Calculated properties

Within hybrid DFT (HSE06), tetragonal YCo4Sn6 (100) (I-42m) (film thickness 9.9 Å) (remark: doubtful) is found to have an electron work function of 4.27 eV.
Within hybrid DFT (HSE06), orthorhombic NiCu3 (001) (Pmmn) (film thickness 12.9 Å) is found to have an electron work function of 4.55 eV.
Within hybrid DFT (HSE06), tetragonal CuSn4 (101) (P4/nbm) (film thickness 8.6 Å) is found to have an electron work function of 4.06 eV.
orthorhombic TiBi2 (010) (Fddd) (film thickness 5.1 Å) was studied in HISS, where its electron work function equals 4.17 eV.
Within r2SCAN+SOC, orthorhombic Ag2Cu7 (110) (Immm) (film thickness 4.2 Å) is found to have an electron work function of 4.67 eV.
A thin (11-20)-oriented layer of RbPdF6 (approximately 8 Å thick, indexed in the ordered unit cell, with Br on the outermost F sites) was studied in GAM, where its electron work function equals 6.03 eV.
Within DFT-PBEsol, trigonal V2Ru (10-10) (P-3m1) (film thickness 10.9 Å) is found to have an electron work function of 4.26 eV.
Within DFT-PBEsol, a freestanding sheet of Hf3SnSe6Te2 (remark: doubtful) is found to have an electron work function of 5.31 eV.
Within r2SCAN+rVV10, the (010) surface of Zr5TiZn6 (Cmmm) (6.9 Å film) is found to have an electron work function of 4.10 eV.
Within HSE03, the (100) surface of CaAuZn3 (I4mm) (6.1 Å film) (remark: doubtful) is found to have an electron work function of 3.45 eV.
Within DFT (r2SCAN), trigonal Ba5Sr2Au2 (11-20) (P-3m1) (film thickness 4.5 Å) is found to have an electron work function of 2.23 eV.
Within MS-B86bl, the (100) surface of Ti2PdSi2 (P4/mbm) (9.3 Å film) is found to have an electron work function of 3.59 eV.
The (10-10) surface of MoVC2 (P-3m1) (9.9 Å film) was studied in DFT (LDA), where its electron work function equals 4.87 eV.
hexagonal HfCoAl (10-10) (P-62m) (film thickness 17.7 Å) was studied in r2SCAN+rVV10, where its electron work function equals 4.14 eV.
Within DFT-PBEsol, orthorhombic Ca3FeN3 (001) (Cmcm) (film thickness 12.4 Å) is found to have an electron work function of 2.94 eV.
monoclinic VP4 (001) (C2/c) (film thickness 5.4 Å) was studied in DFT (LDA), where its electron work function equals 5.31 eV.
A thin (10-10)-oriented layer of Sr3PdSn3Bi2 (approximately 14 Å thick, indexed in the ordered unit cell, with Ba on the outermost Sr sites) was studied in DFT-PBEsol, where its electron work function equals 2.60 eV.
orthorhombic VPtB (100) (Cmcm) (film thickness 9.3 Å) was studied in r2SCAN+SOC, where its electron work function equals 4.80 eV.
Within r2SCAN+SOC, the (101) surface of Ca5Pd4Ag (P4/mmm) (10.3 Å film) is found to have an electron work function of 3.32 eV.
Within DFT (r2SCAN), tetragonal VCo3Ni4 (100) (I4/mmm) (film thickness 8.6 Å) (remark: doubtful) is found to have an electron work function of 4.52 eV.
A thin (100)-oriented layer of YPd2Au8 (approximately 7 Å thick, indexed in the ordered unit cell, with Li on the outermost Au sites) was studied in DFT (r2SCAN), where its electron work function equals 3.85 eV.
A thin (010)-oriented layer of Ti3Ir2NiIn2Al (approximately 13 Å thick, indexed in the ordered unit cell, with Pb on the outermost In sites) was studied in GAM, where its electron work function equals 3.95 eV.
Within DFT (r2SCAN), rhombohedral SrNiAl2 (11-20) (R3m) (film thickness 4.2 Å) is found to have an electron work function of 3.62 eV.
orthorhombic TiCoAl (001) (Cmcm) (film thickness 4.0 Å) was studied in hybrid DFT (HSE06), where its electron work function equals 4.08 eV.